Computed values

Compound  System  Functional  Remark  Imaginary frequency of Cl with host atoms frozen, lowest of three modes [cm^-1]  Second-highest of the three vibrational frequencies of Cl in the frozen host [cm^-1]  Frequency of the highest of three localized Cl vibrations with the host held fixed [cm^-1]
additional Cl atom in a-Ru₇₀Ta₃₀  in one cell, at the highest saddle of the easiest endless path, with nearby atoms Ru 2.29, Ru 2.37, Ta 2.38, Ta 2.42, Ru 2.48, Ru 2.68, Ta 3.01 Å away  r²SCAN  a learned potential made the glass  83  265  357